Simulation summary

## bare W(110) vs. amorphous Si3N4 (4.3 nm⁻² NH2, 4.3 nm⁻² NH), initial uptake of SiH2I2 after the inhibitor aniline (100 Pa; a layer with a one-molecule gap in each cell wherever it stays), p_precursor = 10 Pa
transition-state theory on r2SCAN+rVV10 (no better than guessing on published processes) results
remark: this method missed its lab check on sticking probabilities; first steps on ideal surfaces, not a film's selectivity; one patch of a glass that a learned potential made; the slab has a lower form; this approach missed its lab check on selectivity; uptake on W(110) may be too high
base-10 logarithm of the uptake rate on W(110) relative to Si3N4 at 250 °C: 1.6
base-10 logarithm of the uptake rate on W(110) relative to Si3N4 at 400 °C: 2.5
base-10 logarithm of the uptake rate on W(110) relative to Si3N4 at 550 °C: 3.1